Computed values

Within LDA, the neutral As vacancy (VAs) in trilithium arsenide (Fm-3m, #225) (periodic cell with 64 atoms) (remark: doubtful) is found to have a net μ_spin per cell of 0.222 μ_B and a largest local spin magnetic moment μ_spin of 0.002 μ_B.
Within PBEsol, a neutral Al-on-As antisite (AlAs) (site 3 of 5) in ordered AlP0.375As0.625 (Pm, #6) (periodic cell with 32 atoms) (remark: doubtful) is found to have a net μ_spin per cell of 0.111 μ_B and a largest local spin magnetic moment μ_spin of 0.010 μ_B.
The neutral Ga vacancy (VGa) (next to 4 P) in ordered GaP0.4As0.4Sb0.2 (Cm, #8) (periodic cell with 30 atoms) was studied in vdW-DF-C09 (remark: doubtful: the moment doesn't fit the electron count, so bands are partly filled on this k-mesh), where its net μ_spin per cell equals 1.192 μ_B and its largest local spin magnetic moment μ_spin equals 0.219 μ_B.
Within vdW-DF, the neutral Ca vacancy (VCa) (6-fold site) in Ca3BAsO3 (P6_3/mmc, #194) (periodic cell with 48 atoms) (remark: doubtful: the moment doesn't fit the electron count, so bands are partly filled on this k-mesh) is found to have a net μ_spin per cell of 1.058 μ_B and a largest local spin magnetic moment μ_spin of 0.176 μ_B.